First-principles data

PET-OMat-S (machine-learned potential) predicts that the (100) surface of Pt5NiGeSi2 [I-4m2] (3.9 Å film) has a surface energy of 1.24 J/m2.
r²SCAN predicts that the (001) surface of Mg2Pd3Zn4 [C2/m] (15.0 Å film) has a work function of 4.47 eV.
HSE predicts that Ag7 Cu2(10-10) [P-3m1, #164] (9.8 Å thin film) has a density of states within about 0.2 eV of the Fermi level of 0.243 states/eV per atom.
SCAN+rVV10 gives Ge replacing Ga (12-fold site) in Ga5 Hf1 Ir1 [P4/mmm, #123] (20% Ge substitution) a density of states within about 0.4 eV of the Fermi level of 0.331 states/eV per atom.
HSE predicts that Ga replacing Pb (site 2 of 4) in Cd2 Pb4 Se3 Te3 [Cm, #8] (1 out of 12) has a computed gap between filled and empty levels of 0.000 eV.
r²SCAN gives a neutral Rh vacancy defect (site 1 of 5) in Al1 Cu1 Rh14 [P4/mmm, #123] (32-atom cell, chemical potentials of the pure elements) a formation energy of 1.67 eV.
r²SCAN gives Ca1 Ga1 Ir1 Sn1(010) [Cmc21, #36] (10.5 Å thin film) a mean distance to the nearest neighbour of 2.718 Å, a distance between the film's outermost nuclei of 8.774 Å and a shortest distance between two atoms of 2.559 Å.
PET-OMAD-S (machine-learned potential) predicts that Sb replacing Au in Au1 Hf2 N1 [P63/mmc, #194] (1 out of 8) has a substitution energy of 0.10 eV.
HSE12s predicts that NbIr [P4/mmm] has a density of states within about 0.4 eV of the Fermi level of 0.698 states/eV per atom.
OFR2 predicts that Al4 Hf1 Ti1 [F-43m, #216] has a density of states within about 0.4 eV of the Fermi level of 0.408 states/eV per atom.
HSE predicts that Si replacing Al in β-Mn-type Mo3Al2C (1 out of 8) has a substitution energy of -0.03 eV.
SevenNet-0 (machine-learned potential) predicts that Mg2Y2Pd8Sn3Pb [Cm] has a volume of 18.9 Å³/atom.